Computed values

compound	system	theory	remark	result
unsupported (110) nanosheet comprising 8 cationic layers of m-ZrO₂ (P21/c)	clean surface	LDA on r2SCAN+rVV10 geometries	not checked against measurements	surface energy σ (mean of both faces) 1.6 J/m2; energy above the bulk monoclinic (P21/c) polymorph 470.0 meV per cation; abs. face-to-face vacuum-level offset 0.00 eV
unsupported (1̄01) nanosheet comprising 8 cationic layers of m-HfO₂ (P21/c)	NH-for-O exchange at a coverage of 3 per 35 Å² on each surface	HSE06 on r2SCAN+rVV10 geometries	not checked against measurements	surface energy σ (mean of both faces, relative to the crystal and free NH3 and H2O at 0 K) 2.7 J/m2; E_rel w.r.t. bulk monoclinic P21/c, NH₃(g) and H₂O(g) at 0 K 738.5 meV per cation; energy of reaction of the bare film with NH₃ to release H₂O, per O replaced by NH (exothermic if negative) 0.911 eV